Simulation summary

- tetragonal HgCd$_{3}$Te$_{4}$ (space group P-4m2): r²SCAN + spin-orbit coupling (remark: The undoped crystal's own electrons and holes change the coefficient by 10 μV/K or more up to 10¹⁸ per cm³ at 600 K and up to 10¹⁹ at 900 K, and the second set's often at heavier doping and lower temperature too. Those values, of which some even have their sign reversed, hang on the gap, and on giving electrons and holes the same relaxation time. r2SCAN usually makes a gap too narrow. HSE06 gives these bands a gap of 0.84 eV) ratio of a-axis electrical conductivity to relaxation time at room temperature without doping 8.6e-05 ×10¹⁸ per Ω m s, ratio of a-axis electrical conductivity to relaxation time at 600 K without doping 0.027 ×10¹⁸ per Ω m s, ratio of a-axis electrical conductivity to relaxation time at 900 K without doping 0.22 ×10¹⁸ per Ω m s, intrinsic c-axis conductivity per unit relaxation time (σ$_{c}$/τ) at room temperature 8.4e-05 ×10¹⁸ per Ω m s, intrinsic c-axis conductivity per unit relaxation time (σ$_{c}$/τ) at T = 600 K 0.026 ×10¹⁸ per Ω m s, intrinsic c-axis conductivity per unit relaxation time (σ$_{c}$/τ) at T = 900 K 0.21 ×10¹⁸ per Ω m s
- tetragonal AlPSe$_{4}$ (space group P-42c): r²SCAN + spin-orbit coupling undoped electrical conductivity over relaxation time at 900 K 5.3e-05 ×10¹⁸ per Ω m s
- Al2SbP (space group I-42d): r²SCAN + spin-orbit coupling ratio of a-axis electrical conductivity to relaxation time at 900 K without doping 0.0014 ×10¹⁸ per Ω m s, intrinsic c-axis conductivity per unit relaxation time (σ$_{c}$/τ) at T = 900 K 0.0011 ×10¹⁸ per Ω m s
- tetragonal Cu$_{2}$WSe$_{4}$ (space group P-42m): HSE06 + spin-orbit coupling ratio of a-axis electrical conductivity to relaxation time at 900 K without doping 0.00055 ×10¹⁸ per Ω m s, intrinsic c-axis conductivity per unit relaxation time (σ$_{c}$/τ) at T = 900 K 0.00063 ×10¹⁸ per Ω m s
- tetragonal Cu$_{2}$InGaS$_{4}$ (space group I-4): r²SCAN + spin-orbit coupling (remark: The undoped crystal's own electrons and holes change the coefficient by 10 μV/K or more up to 10¹⁹ per cm³ at 900 K, and the second set's often at heavier doping and lower temperature too. Those values hang on the gap, and on giving electrons and holes the same relaxation time. r2SCAN usually makes a gap too narrow. HSE06 gives these bands a gap of 1.67 eV) undoped electrical conductivity over relaxation time at 600 K 0.0030 ×10¹⁸ per Ω m s, undoped electrical conductivity over relaxation time at 900 K 0.071 ×10¹⁸ per Ω m s
- monoclinic Ag$_{2}$Te: r²SCAN + spin-orbit coupling (remark: The undoped crystal's own electrons and holes change the coefficient by 10 μV/K or more up to 10²⁰ per cm³ at 300 K, up to 10²⁰ at 600 K and up to 10²⁰ at 900 K, and the second set's often at heavier doping and lower temperature too. Those values hang on the overlap, and on giving electrons and holes the same relaxation time. r2SCAN can close a real gap. HSE06 gives these bands a gap of 0.03 eV) undoped σ/τ along the least conducting axis at room temperature 1.9 ×10¹⁸ per Ω m s, undoped σ/τ along the least conducting axis at 600 K 3.8 ×10¹⁸ per Ω m s, undoped σ/τ along the least conducting axis at 900 K 6.0 ×10¹⁸ per Ω m s
- orthorhombic Zn$_{2}$VN$_{3}$ (space group Cmc2$_{1}$): r²SCAN + spin-orbit coupling undoped electrical conductivity over relaxation time at 900 K 0.00084 ×10¹⁸ per Ω m s
- tetragonal Zr$_{2}$TiNi$_{4}$Sb$_{4}$ (space group I-42m): r²SCAN + spin-orbit coupling (remark: The undoped crystal's own electrons and holes change the coefficient by 10 μV/K or more up to 10¹⁸ per cm³ at 600 K and up to 10¹⁹ at 900 K, and the second set's often at heavier doping and lower temperature too. Those values, of which some even have their sign reversed, hang on the gap, and on giving electrons and holes the same relaxation time. HSE06 gives these bands a gap of 0.69 eV) ratio of a-axis electrical conductivity to relaxation time at room temperature without doping 2.4e-05 ×10¹⁸ per Ω m s, ratio of a-axis electrical conductivity to relaxation time at 600 K without doping 0.028 ×10¹⁸ per Ω m s, ratio of a-axis electrical conductivity to relaxation time at 900 K without doping 0.38 ×10¹⁸ per Ω m s, intrinsic c-axis conductivity per unit relaxation time (σ$_{c}$/τ) at room temperature 1.7e-05 ×10¹⁸ per Ω m s, intrinsic c-axis conductivity per unit relaxation time (σ$_{c}$/τ) at T = 600 K 0.020 ×10¹⁸ per Ω m s, intrinsic c-axis conductivity per unit relaxation time (σ$_{c}$/τ) at T = 900 K 0.29 ×10¹⁸ per Ω m s